crystal; case; method; remark; result
the aqueous equilibrium [Sn(C6H5N3)(H2O)3]²⁺ ⇌ [Sn(C6H5N3)(OH)(H2O)2]⁺ + H⁺; ligand, in any protonation state: benzotriazole; ωB97M-V/SMD//B3LYP-D4 with 12 explicit outer waters; "this method missed its lab check; the method's mean absolute error on like measurements is 1.6 log units"; "dissociation constant (pKa, 25 °C) 4.3; Δ_rG° at 25 °C 24.6 kJ mol⁻¹"
amorphous oxide of In and Zn in the atomic ratio 2:1; 48 In atoms, pristine structure from quench run 3; LAK on r2SCAN geometries; "such values missed their lab check, which had only other elements; a learned potential made the glass"; "mean absolute ¹¹⁵In quadrupolar coupling constant C_Q over all sites 199 MHz; mean absolute ¹¹⁵In C_Q of the 23 InO5 sites 224 MHz; mean absolute ¹¹⁵In C_Q of the 24 InO6 sites 170 MHz"